La2Pd2Ga (space group P4/mbm); r²SCAN; interband part of Im ε(ω) at a photon energy of 0.5 eV 72; interband part of Im ε(ω) at a photon energy of 0.75 eV 57; interband part of Im ε(ω) at a photon energy of 1 eV 30; interband part of Im ε(ω) at a photon energy of 1.25 eV 25; interband part of Im ε(ω) at a photon energy of 1.5 eV 20; interband part of Im ε(ω) at a photon energy of 2 eV 14
monoclinic BaCu₃Zn₉ (space group C2/m, no. 12); r²SCAN; interband part of Im ε(ω) at a photon energy of 0.5 eV 126; interband part of Im ε(ω) at a photon energy of 0.75 eV 80; interband part of Im ε(ω) at a photon energy of 1 eV 47; interband part of Im ε(ω) at a photon energy of 1.25 eV 35; interband part of Im ε(ω) at a photon energy of 1.5 eV 28; interband part of Im ε(ω) at a photon energy of 2 eV 21